Calculated properties

Ru₂VSi [P4₂/mmc, #131] | DFT (PBEsol) | average volume per atom: 12.7 Å^3/atom
CaPdIn5 [P4/mmm], neutral Ca vacancy, 28-atom cell | r2SCAN meta-GGA (remark: doubtful) | DOS within ~0.4 eV of E_F: 0.347 states/eV per atom
Cu₂MgO₄ [Imma, #74] | r2SCAN meta-GGA (remark: doubtful) | lattice parameter a: 5.773 Å | unit-cell edge length b: 5.823 Å | c-axis length: 8.334 Å
Zr3TiCo2Ge2 [Pm] | PET-OMat-S (machine-learned potential) | G_Hill: 60.20 GPa | E_VRH: 157.1 GPa | maximum zone-centre vibrational frequency of the computational cell: 254.9 cm-1 | Poisson's ratio (Hill): 0.304 | longitudinal sound velocity v_l (polycrystalline): 5.499 km s⁻¹ | shear sound speed (polycrystalline): 2.916 km s⁻¹
(110)-oriented Pt₂La₃Si₄ surface [C2/m, #12], t_film = 7.8 Å | DFT (PBEsol) | work function φ: 3.55 eV
Ti7Co3 [P63mc], neutral H interstitial, 40-atom cell | HSE06 hybrid DFT | DOS within ~0.4 eV of E_F: 0.791 states/eV per atom
In₃Pd₁₂W [P4/mmm, #123], neutral indium-on-palladium antisite (site 1 of 5), 32-site supercell | r2SCAN meta-GGA | DOS within ~0.4 eV of E_F: 0.494 states/eV per atom
4H-zinc sulfide, mercury substituting for zinc (site 2 of 2), 1 in every 16 substituted | HSE06 hybrid DFT | calculated widest gap in the density of states around E_F: 2.978 eV | calculated E_LUMO − E_HOMO: 2.978 eV; vs lab value: undoped ZnS (4H, P63mc): band gap 3.85 eV
CuLaBaS₃ [Pnma, #62], cadmium substituting for copper, 1 in every 8 substituted | HSE06 hybrid DFT | calculated widest gap in the density of states around E_F: 1.889 eV | calculated E_LUMO − E_HOMO: 0.000 eV
InRh₂P [Pmmn, #59], neutral rhodium-on-indium antisite, 32-site supercell | r2SCAN meta-GGA | average nearest-neighbor outward relaxation at the defect site: -0.007 Å | maximum host-atom displacement: 0.128 Å
IrCo₂AlY₂ [C2/m, #12] | MACE-MPA-0 (machine-learned potential) | shear sound speed (polycrystalline): 2.241 km s⁻¹ | Debye temperature Θ_D from the average sound velocity: 292.2 K
VHf₂Te₆ [C2/m, #12], free-standing 2D crystal, 2-layer | rVV10 | near-E_F spin polarization: 67.33 % | maximum local spin moment: 1.650 Bohr magnetons
WHfTe2S2 [Cm] | r2SCAN+rVV10 | mean separation ⟨d⟩ between tellurium and its 3 closest neighbors: 2.891 Å | mean separation ⟨d⟩ between sulfur and its 3 closest neighbors: 2.434 Å
Ga₅InTeSe₅, neutral missing selenium atom (site 1 of 5) in a sheet, 36-atom cell, chemical potentials of the pure elements | DFT-LDA (remark: doubtful: it includes the strain energy of another functional's geometry) | E_form: 2.68 eV
(110)-oriented BiAgSr surface [F4̄3m, #216], t_film = 5.0 Å | HSE06 hybrid DFT | calculated energy band gap: 0.81 eV
ScMn2Ga4 [I4/mmm], (101) surface, 4.0 Å film | r2SCAN meta-GGA | surface energy σ: 1.09 J/m²
Nb₄Ti₂CN₅ [P1, #1], phosphorus substituting for nitrogen (site 1 of 5), 1 in every 15 substituted | HSE06 hybrid DFT | DOS within ~0.4 eV of E_F: 0.317 states/eV per atom
Cs4BeP2 [R-3m], (10-10) surface, 8.6 Å film | HLE16 | conduction band minimum below the vacuum level: 1.47 eV
Al₂CuRh₃ [P4/mmm, #123], neutral missing rhodium atom (14-fold site), 24-site supercell | r2SCAN meta-GGA | DOS within ~0.4 eV of E_F: 0.466 states/eV per atom
SnLiRbBrCl₅ [P1, #1] | WC (remark: doubtful: it includes the strain energy of another functional's geometry) | enthalpy of mixing ΔH_mix from the P312 end members RbLiSnCl₆ and RbLiSnBr₆: -0.123 meV atom⁻¹
ZnInPS [R3m], (11-20) surface, 4.0 Å film | HSE06 hybrid DFT | surface energy σ: 0.42 J/m²
(101̄0)-oriented Zn₆HfSc₂ surface [P6/mmm, #191], t_film = 12.9 Å | HSE06 hybrid DFT (remark: doubtful: it includes the strain energy of another functional's geometry) | surface energy σ: 1.55 J/m²
Zr2N2O [I4/mmm], (100) surface, 10.0 Å film | r2SCAN+rVV10 | conduction band minimum below the vacuum level: 2.41 eV
(101)-oriented Rh₄MnHf₅ surface [P4/mmm, #123], t_film = 9.4 Å | HSEsol (remark: doubtful) | DOS within ~0.2 eV of E_F: 0.574 states/eV per atom